Calculated properties

compound	symmetry	case	theory	remark	result
InAlP2 (P-4m2) with Sn on 6.25% of the Al sites (6.8×10²⁰ cm⁻³)	-	ordered alloy, periodic array of neutral dopants, at the undoped r2SCAN lattice, no spin-orbit coupling	TASK on r2SCAN geometries	not checked against measurements	calculated centre of gravity of the minority-spin impurity band in the band gap above the top of the valence band 2.50 eV; calculated offset from the valence band maximum to the lower edge of the minority-spin in-gap dopant band 2.37 eV; calculated minority-spin in-gap impurity band maximum above the valence band edge 2.58 eV; percentage occupancy of the spin-down (minority) impurity band in the gap 0.0 %; Sn character of the minority-spin in-gap impurity band 28 %; degree of localisation of the minority-spin in-gap impurity band on the atoms neighbouring Sn 44 %
one CH4 molecule on free-standing graphene with a six-atom hole (one ring)	-	dissociated and chemisorbed	RPBE-D3(0) on r2SCAN+rVV10 geometries	one such state, which may not be the lowest	largest antiparallel atomic moment, magnitude in the PAW sphere 0.52 Bohr magnetons; largest on-site moment in the PAW sphere, magnitude 0.52 Bohr magnetons
cubic gallium monoarsenide	F-43m	F interstitial at the Ga-core 30° Shockley partial dislocation, Burgers vector 1/6⟨112⟩, line along ⟨110⟩, glide plane (111), core structure: glide set, with its core atoms paired along the line, one defect per 16.0 Å of line	dielectric-dependent r2SCAN hybrid on r2SCAN geometries	the same calculation in r2SCAN missed its lab check in Si; includes the potential of a charged line, which depends on the cell	binding energy to the dislocation (positive = attractive) for a mid-gap Fermi level, charge state +1 at the core and -1 in the bulk 1.73 eV
wurtzite AlN	P63mc	Mo on Al's site, charge +2, spin 1/2, about Cs symmetry, nucleus: Al with 4 N at 1.85 to 1.95 Å, 3.17 Å from the atom with the most spin, mean of 2 alike	PBEsol on HSE06 geometries	-	quadrupole coupling constant C_Q(²⁷Al) 8.06 MHz; ∫(ρ↑ − ρ↓) dV over the atom's Voronoi cell 0.007 electrons
the reaction Ti(N(CH3)2)2Cl2* → Ti(N(CH3)2)Cl2* + N(CH3)2* on Al-terminated Al3Ti(110) precovered with 7.1 CH3 per nm²	-	1.4 nm² cell	harmonic transition-state theory on r2SCAN+rVV10//rev-vdW-DF2	the same calculation in rev-vdW-DF2 missed its lab check on clean surfaces' barriers; an adsorbed state may be short-lived; the layer has a lower arrangement that the search missed; the layer rearranges into a higher form than its reference, and a lower one may exist; the search may have missed a lower arrangement of the layer; the layer is metastable; only an estimate, as no saddle converged; may be too fast, as any rise to the separated fragments isn't counted	log₁₀ of the forward rate constant k_f (s⁻¹) at 200 °C -22.1; log₁₀ of the forward rate constant k_f (s⁻¹) at 300 °C -16.6; log₁₀ of the forward rate constant k_f (s⁻¹) at 400 °C -12.7
amorphous indium gallium zinc oxide with an atomic ratio of In:Ga:Zn = 2:3:1	-	Zn atom (bonded to 4 O; 3.00 Å from the defect) at interstitial H (charge -1; as H on metal; nearest metals Ga at 1.6 Å, In at 2.0 Å, Zn at 3.0 Å, Ga at 3.1 Å and In at 3.5 Å)	DFT-r2SCAN	not checked against measurements; a learned potential made the glass; usually not the lowest form at this charge; includes a lasting rearrangement of the glass; without the cell's charged background, about 0.2 eV higher per unit of positive charge; with the core hole its sign may differ	initial-state ΔBE(Zn 1s) vs. the Zn mean in the defect-free film -0.21 eV; Zn 1s binding energy shift in the initial-state approximation, relative to the same atom without the defect -0.07 eV
HfO2:Sr,Mo (3.12 and 3.12 cat%, respectively) in the monoclinic P21/c phase	-	stress-free, one quasi-random Hf30SrMoO64 cell	r2SCAN+rVV10	-	monoclinic angle 99.1 deg; cell volume normalized per cation site 34.40 Å^3
β-Si3N4(0001) with 6.0 NH2 and 6.0 NH per nm²	-	N atom (in Cl2H3N2Si; bonded to 2 H and N; accepting an H bond from N, donating an H bond to N) of the adsorbed product of the step N-SiCl3* + N2H4 → N-SiCl2(NHNH2)* + HCl (earlier: SiCl4 binds at N-H and loses Cl as HCl), coverage 0.67 per nm²	r2SCAN ΔSCF on r2SCAN+rVV10 geometries	not checked against measurements; the product may have lower forms	N 1s CLS vs. the N site with 2 H and one N as bonded neighbors in gas-phase N2H4 -1.47 eV; initial-state contribution to the N 1s core-level shift relative to N bonded to 2 H and N in gas-phase N2H4 0.10 eV; relaxation contribution to the N 1s chemical shift, referenced to nitrogen bonded to 2 H and one N in the free N2H4 molecule -1.57 eV
gaseous LaCp2(SH)	-	name: bis(cyclopentadienyl)(sulfanyl)lanthanum	G0W0@ωB97X-D3(BJ)//ωB97X-D3(BJ)	not checked against measurements	negative of the energy of occupied level 13 relative to vacuum, counted from the highest, degenerate levels grouped 20.3 eV; negative of the energy of occupied level 14 relative to vacuum, counted from the highest, degenerate levels grouped 22.4 eV; negative of the energy of occupied level 15 relative to vacuum, counted from the highest, degenerate levels grouped 24.3 eV; negative of the energy of occupied level 16 relative to vacuum, counted from the highest, degenerate levels grouped 25.2 eV; negative of the energy of occupied level 17 relative to vacuum, counted from the highest, degenerate levels grouped 27.0 eV; negative of the energy of occupied level 18 relative to vacuum, counted from the highest, degenerate levels grouped 27.5 eV
C diffusion along the Σ13 (510)[001] symmetric tilt grain boundary in bcc Mo	-	-	DFT-PBEsol	the same calculation in r2SCAN missed its lab check	Arrhenius activation energy for diffusion along [001], including any point-defect formation term 1.64 eV; Arrhenius activation energy for diffusion along [1-50], including any point-defect formation term 3.08 eV; minimum activation energy over directions, referenced to bulk diffusion 0.31 eV; effective boundary activation energy with segregation, Q_gb + E_seg, minus the bulk activation energy (lowest-Q direction) -2.36 eV
α-Al2O3	R-3c	Y on Al's site next to Zr on Al's site, charge -1, spin 1, about C1 symmetry, nucleus: Y with 6 O at 2.10 to 2.30 Å, part of the defect, 2.7 Å from the atom with the most spin	PBEsol on HSE06 geometries	hardly checked against measurements for such a metal; the orbital term is left out, and may be large; the isotropic part lacks core polarization	isotropic HFCC of ⁸⁹Y -9.44 MHz; anisotropic ⁸⁹Y hyperfine parameter b (A∥ = a + 2b) -3.24 MHz
interstitial O near the interface of amorphous ZrO2 on amorphous Al2O3	-	4.4 Å into the amorphous ZrO2 from interface 2, bonded to 2 O + 1 Zr at charge +2, bonded to 3 Zr at charge -2	DFT-r2SCAN	one site in one model; a metastable level in HSE06; the same calculation in HSE06 missed its lab check	E(0/-1) − E_V, with E_V of amorphous ZrO2 1.10 eV